Q: What does LDA give for an orthorhombic NiFeB₂(010) slab in Pmc2₁ (7.8 Å film) (remark: doubtful: it includes the strain energy of another functional's geometry)?
A: The E_surf is 3.35 J m-2.